According to HSE06 ΔSCF on r2SCAN+rVV10 geometries, a surface O atom (bonded to 3 Al, and to Hf of the adsorbate; level with the adsorbate-free surface's top heavy atom; one of 3 alike) beside intact adsorbed Hf(NEtMe)4 on clean α-Al2O3(0001) slab (coverage 0.73 per nm²) (remark: its lab check passed, but had no case like this) has a core-level O 1s binding energy (from the vacuum level of the adsorbate-free surface, calibrated to one measured line) of 535.65 eV and a core-level O 1s binding-energy shift (relative to the substrate's own line) of 0.41 eV.
According to hybrid DFT (HSE06), V_N near the Si3N4/Al0.25Ga0.75N interface on the polar faces of Al0.25Ga0.75N (3.7 Å into the amorphous Si3N4 from interface 2, the N face, (000-1), of Al0.25Ga0.75N against Si3N4, at a site bonded to 3 Si) (remark: one site in one model; a metastable level; includes a wider rearrangement of the stack; the carrier is trapped on other atoms nearby; not converged with the cell's size; this method missed its lab check) has a transition level above valence band of Al0.25Ga0.75N (+1/0) of 1.53 eV, a transition level below conduction band of Al0.25Ga0.75N (+1/0) of 2.19 eV, a transition level above valence band of amorphous Si3N4 (+1/0) of 0.89 eV and a transition level below conduction band of amorphous Si3N4 (+1/0) of 3.55 eV.
According to HSE06-D3(BJ)//r2SCAN+rVV10 with a CCSD(T) cluster correction, the etch step (*O)2SiF2 + H2(g) → (*O)SiHF2 + *OH (H2 breaking the Si-O back bond; once the site has reacted with 1 HF) on α-cristobalite SiO2(101) with 4.9 single silanols per nm² (1.63 nm² cell) (remark: not checked against measurements) has an adsorption energy before reaction (negative if bound) of -0.10 eV and a reaction energy (from the separated reactants to the product) of 0.98 eV.
According to harmonic transition-state theory on optB88-vdW//rev-vdW-DF2, the dissociation of adsorbed SiCl2OCH(CH3)2 into adsorbed CH3CH(CH3)O and SiCl2 on Si-terminated C49 TiSi2(021) (lattice parameters a < c < b) (remark: the same calculation in rev-vdW-DF2 missed its lab check on barriers) has a log10 of the forward rate constant in s⁻¹ (200 °C) of 7.5, a log10 of the forward rate constant in s⁻¹ (300 °C) of 8.5, a log10 of the forward rate constant in s⁻¹ (400 °C) of 9.3 and a log10 of the backward rate constant in s⁻¹ (300 °C, per site at unit coverages) of 5.2.
According to RPBE//rev-vdW-DF2, the loss of one H atom from adsorbed CH4 to the Rh(111) surface, leaving CH3* and H*, at a CHC precoverage of 4.0 per nm² (1.01 nm² cell) (remark: the surface itself rearranges; the layer rearranges into a lower form than its reference) has an activation barrier from the adsorbed reactant of 1.18 eV, a reverse activation barrier from the separately adsorbed products of 0.60 eV, an energy of the transition state relative to the gas-phase reactant of 1.25 eV and an energy of the transition state less that on the clean surface, both relative to the gas of 0.22 eV.
According to TASK, H_i near the a-HfO2/a-InGaZn4O7 interface (5.8 Å into the amorphous HfO2 from interface 2, bonded to 1 O at charge +1, bonded to 2 Hf at charge -1) (remark: one site in one model; one charge is only metastable; its depth differs with its charge; the same calculation in HSE06 missed its lab check) has a transition level above valence band of amorphous InGaZn4O7 (+1/0) of 5.30 eV and a transition level above valence band of amorphous InGaZn4O7 (+1/-1) of 3.30 eV.
According to HISS + transition-state theory with r2SCAN prefactors, interstitial H in amorphous In-Ga-Zn oxide (In:Ga:Zn = 5:1:6) (remark: a learned potential made the glass; the activation energy is too high, to judge by measurements) has a standard deviation over samples of the activation energy of the defect's diffusivity (charge +1, 100 to 400 °C) of 0.11 eV.
According to HSE06 ΔSCF on r2SCAN geometries, an O atom (neighbours Ga at 1.90 Å (which has 4 O), Ga at 1.92 Å (4 O), Zn at 1.98 Å (4 O), In at 2.39 Å (6 O)) in amorphous InGaZnO4 (cooled at 3 K/ps) (defect-free, quenched sample 8) (remark: not checked against measurements; a learned potential made the glass) has a core-level O 1s binding-energy shift (relative to its element's mean in the defect-free film) of 0.89 eV.
At the LAK + Boltzmann transport with a constant mean free path level, L10 ZnPd (P4/mmm, #123) (r2SCAN structure) (remark: the same calculation in r2SCAN missed its lab check; the mean Hall coefficient's sign depends on the scattering that is assumed; so anisotropic that a polycrystal's value can lie far from the mean) shows an ordinary weak-field Hall coefficient at 295 K (negative if electron-like) (field along a) of -0.427 ×10⁻¹⁰ m³/C, an ordinary weak-field Hall coefficient at 295 K (negative if electron-like) (field along c) of 0.572 ×10⁻¹⁰ m³/C and an ordinary weak-field Hall coefficient at 295 K (negative if electron-like) (averaged over directions) of -0.094 ×10⁻¹⁰ m³/C.
At the PBE0-D3(BJ) level, the gas-phase reaction CoCl2 → CoCl + Cl shows a bond dissociation enthalpy at 298 K of 417.9 kJ/mol and a reaction entropy at 298 K and 1 bar of 122 J/(mol K).
At the LAK on r2SCAN geometries level, an O atom (bonded to 2 Ga and 1 Zn; 2.63 Å from the defect) at an O vacancy holding one H (charge +1; as H on metal; the missing O was bonded to 2 Ga and 1 Zn; nearest metals Ga at 1.7 Å, Zn at 1.9 Å, Ga at 2.1 Å, Ga at 2.9 Å and In at 3.5 Å) in amorphous In-Ga-Zn-O (In:Ga:Zn = 1:3:2) (remark: such values missed their lab check; a learned potential made the glass) shows a quadrupole coupling C_Q of ¹⁷O of 4.29 MHz.
According to LAK on r2SCAN geometries, an O atom (bonded to 3 In; 2.76 Å from the defect) at interstitial H (charge -1; as H on metal; nearest metals In at 1.9 Å, In at 2.0 Å, In at 2.9 Å, In at 3.1 Å and In at 3.1 Å) in amorphous form of In2O3 (remark: such values missed their lab check; a learned potential made the glass; usually not the lowest form at this charge) has a quadrupole coupling C_Q of ¹⁷O of 4.79 MHz.
According to DFT (r2SCAN), P42/nmc-phase ZrO2 whose cation sites are 6.25% Ga and whose O sites are 1.56% vacant, the vacancies compensating the dopant (clamped to the polar phase's (111) plane at +1% biaxial strain, in its own lowest orientation, one quasi-random Zr30Ga2O63 cell) (remark: the same calculation in r2SCAN+rVV10 missed its lab check) has a mean static permittivity (at fixed strain) of 52.9, a static permittivity normal to the film (at fixed strain, with its fourfold axis at about 55° to the film's normal) of 38.1, a lowest principal static permittivity (at fixed strain) of 19.2, a middle principal static permittivity (at fixed strain) of 51.6 and a highest principal static permittivity (at fixed strain) of 87.8.
At the one-shot HSE06 on r2SCAN+rVV10 orbitals and geometries level, a substrate-free TiO2 film (tetragonal rutile, P42/mnm) with (110) orientation and 8 layers of cations (bare) (remark: not checked against measurements; one-shot gaps come out too wide in this compound; the k-mesh can miss a band edge) shows an electron affinity (mean of both faces) of 4.36 eV and a theoretical band gap (counting any surface states) of 3.91 eV.
According to rev-vdW-DF2, PH3 on clean β-Mo2N(001) (coverage 0.69 per nm², intact) (remark: the same calculation in r2SCAN+rVV10 missed its lab check; the surface is metastable, as it has a lower form; at best metastable, as a reacted form is lower in r2SCAN+rVV10) has an adsorption energy (negative if bound) of -1.21 eV.
According to RPBE-D3//r2SCAN+rVV10, adsorbed H2O on the hydroxylated (001) surface of monoclinic HfO2, with 7.6 bridging OH groups per nm² (coverage 0.95 per nm², intact) (remark: not checked against measurements) has an adsorption energy (negative if bound) of -0.73 eV.